* In2Al2N3Sb [No. 6]: r²SCAN average distance from Al to its 2 nearest neighbors 1.904 Å